Task: estimate the r2SCAN-D4/SMD//B3LYP-D4 result for the wet-etch step in which liquid water breaks the Si-C bond of Si(CH2SiH3)(OH)2-CH2SiH3 (cluster model for SiC or SiCO) (+3 explicit H2O, pure H2O, direct, no adduct) (remark: this method missed its lab check).
Answer: Gibbs free energy of activation ΔG‡ at 25 °C for the greatest climb from the reactants or any previously reached minimum 172.7 kJ mol⁻¹ and log10 of the pseudo-first-order Eyring rate constant per bond in s⁻¹ at 25 °C in pure water -17.5

Q: What does PBE0-D3(BJ)/SMD//B3LYP-D4 give for acid hydrolysis of the Si–N bond in the silicon nitride cluster model Si(OH)3-NH2 by H3O⁺ in aqueous solution (3 additional explicit H₂O, etchant at 1 mol L⁻¹, alternative pathway (associative) rather than the lowest found) (remark: this method missed its lab check; ωB97M-V's Si-N barriers are far below those from measured etch rates)?
A: The Gibbs free energy of activation ΔG‡ at 25 °C for the greatest climb from the reactants or any previously reached minimum is 29.8 kJ mol⁻¹.

Task: estimate the LC-ωPBE-D3(BJ)/SMD//B3LYP-D4 result for the aqueous oxidation of the Ge-Si bond of GeH-Si at a corner of a ten-atom cage cut from silicon and capped with H, as on a (111) face, with Si elsewhere (a cluster model of SiGe) by H2O2 (3 extra explicit H2O, [etchant] = 1 M, multistep oxidation pathway) (remark: this method missed its lab check; ωB97M-V's barriers for Ge and SiGe are far above those from measured etch rates).
Answer: Gibbs free energy of activation ΔG‡ at 25 °C for the greatest climb from the reactants or any previously reached minimum 146.4 kJ mol⁻¹ and log10 of the Eyring rate constant per bond (s⁻¹) at 25 °C and 1 M etchant -12.9

Q: What does LC-ωPBE-D3(BJ)/SMD//B3LYP-D4 give for the aqueous cleavage of the Si-N bond of Si(NH2)2-NH in the ring Si(NH2)2NH(SiH2NH)2 (a cluster model of silicon nitride) by water (associative reaction in pure water with 3 more waters included explicitly) (remark: this method missed its lab check; ωB97M-V's Si-N barriers are far below those from measured etch rates)?
A: The Gibbs free energy of activation ΔG‡ at 25 °C for the greatest climb from the reactants or any previously reached minimum is 75.6 kJ mol⁻¹ and the log10 of the pseudo-first-order Eyring rate constant per bond in s⁻¹ at 25 °C in pure water is -0.5.

Q: What does LC-ωPBE-D3(BJ)/SMD//B3LYP-D4 give for the aqueous cleavage of the Si-Ge bond of SiH(GeH3)F-GeH3 (a cluster model of SiGe) by F⁻ (3 further explicit waters, etchant at 1 mol/L, an alternative to the lowest path found, associative path) (remark: this method missed its lab check; rough, as a constrained structure stands in for a saddle; ωB97M-V's barriers for Ge and SiGe are far above those from measured etch rates)?
A: The Gibbs free energy of activation ΔG‡ at 25 °C for the greatest climb from the reactants or any previously reached minimum is 64.4 kJ mol⁻¹.

Task: estimate the ωB97M-V/C-PCM//B3LYP-D4 result for the breaking of the Hf-O bond by aqueous F⁻ in hafnium silicate modeled as the cluster HfF3-OSi(OH)3 (3 added explicit waters, c(etchant) = 1 mol/L, via initial addition of the new group to the metal) (remark: this method missed its lab check; rough, as its top isn't a saddle; the metal has fewer neighbors than in many solids, so may react far more easily than its film; the metal may hold too few waters; ωB97M-V's barriers on metals are below measured ones; forms with a further bridge, which can be much lower, were left out).
Answer: Gibbs free energy of activation ΔG‡ at 25 °C for the greatest climb from the reactants or any previously reached minimum 81.2 kJ mol⁻¹ and log10 of the Eyring rate constant per bond (s⁻¹) at 25 °C and 1 M etchant -1.4

Q: What does LC-ωPBE-D3(BJ)/SMD//B3LYP-D4 give for the oxidation of the Ge–H bond in the Ge cluster model GeH(GeH3)F-H by H2O2 in aqueous solution (3 extra explicit H2O, [etchant] = 1 M, multistep oxidation pathway) (remark: this method missed its lab check; ωB97M-V's barriers for Ge and SiGe are far above those from measured etch rates)?
A: The Gibbs free energy of activation ΔG‡ at 25 °C for the greatest climb from the reactants or any previously reached minimum is 163.8 kJ mol⁻¹ and the log10 of the Eyring rate constant per bond (s⁻¹) at 25 °C and 1 M etchant is -15.9.

Q: What does DLPNO-CCSD(T)/CBS//B3LYP-D4 plus ωB97M-V/SMD solvation give for aqueous-phase Si–Si bond scission in the Si(SiH3)(OH)2-SiH3 cluster model of Si through acid hydrolysis by H3O⁺ (with 3 extra water molecules treated explicitly, 1 mol L⁻¹ etchant, direct pathway involving no adduct) (remark: this method missed its lab check; probably too high, as the hydronium must stay beside the bond)?
A: The Gibbs free energy of activation ΔG‡ at 25 °C for the greatest climb from the reactants or any previously reached minimum is 150.5 kJ mol⁻¹ and the log10 of the Eyring rate constant per bond (s⁻¹) at 25 °C and 1 M etchant is -13.6.

Task: estimate the ωB97M-V/SMD//B3LYP-D4 result for the wet-etch step in which aqueous H2O2 breaks the Hf-O bond of the HfO2 cluster model Hf(OH)3-OHf(OH)3 while keeping its own O-O bond (3 added explicit waters, c(etchant) = 1 mol/L, via initial addition of the new group to the metal) (remark: this method missed its lab check; the metal has fewer neighbors than in many solids, so may react far more easily than its film; the metal may hold too few waters; ωB97M-V's barriers on metals are below measured ones; forms with a further bridge, which can be much lower, were left out).
Answer: Gibbs free energy of activation ΔG‡ at 25 °C for the greatest climb from the reactants or any previously reached minimum 54.6 kJ mol⁻¹ and log10 of the Eyring rate constant per bond (s⁻¹) at 25 °C and 1 M etchant 3.2

Q: What does LC-ωPBE-D3(BJ)/SMD//B3LYP-D4 give for H2SO4-assisted hydrolysis of the Si–O bond in the SiO2 cluster model Si(OH)2F-OSiH3 in aqueous solution (3 additional explicit water molecules, 1 M preassociated etchant, alternative associative pathway, not the lowest path found) (remark: this method missed its lab check)?
A: The Gibbs free energy of activation ΔG‡ at 25 °C for the greatest climb from the reactants or any previously reached minimum is 68.7 kJ mol⁻¹.

Q: What does r2SCAN-D4/SMD//B3LYP-D4 give for Si-Si bond cleavage in Si(SiH3)3-SiH3 (a cluster model of silicon) by HF2⁻ in aqueous solution (3 additional explicit H₂O, etchant at 1 mol L⁻¹, alternative pathway (associative) rather than the lowest found) (remark: this method missed its lab check)?
A: The Gibbs free energy of activation ΔG‡ at 25 °C for the greatest climb from the reactants or any previously reached minimum is 136.0 kJ mol⁻¹.

Task: estimate the LC-ωPBE-D3(BJ)/SMD//B3LYP-D4 result for HF attack in aqueous solution that breaks the Si–Si bond of SiH2-Si on a (100)-type edge of a ten-atom silicon cage passivated with hydrogen (with 3 extra water molecules treated explicitly, 1 mol L⁻¹ etchant, direct pathway involving no adduct) (remark: this method missed its lab check).
Answer: Gibbs free energy of activation ΔG‡ at 25 °C for the greatest climb from the reactants or any previously reached minimum 121.1 kJ mol⁻¹ and log10 of the Eyring rate constant per bond (s⁻¹) at 25 °C and 1 M etchant -8.4